DFT results

Task: estimate the GGA-PBEsol result for a neutral boron vacancy in neodymium hexaboride (space group Pm-3m) (supercell of 28 atoms).
Answer: spin polarisation in the vicinity of the Fermi level 83.83 %, total spin magnetic moment of the cell 13.27 μ_B and maximum atom-resolved spin moment 3.057 μ_B

Q: What does vdW-DF2 give for vanadium at the tantalum position in TaMoSe3Te (space group P3m1) (1 out of 4)?
A: The spin polarisation in the vicinity of the Fermi level is -8.69 %, the total spin magnetic moment of the cell is 2.118 μ_B and the maximum atom-resolved spin moment is 1.379 μ_B.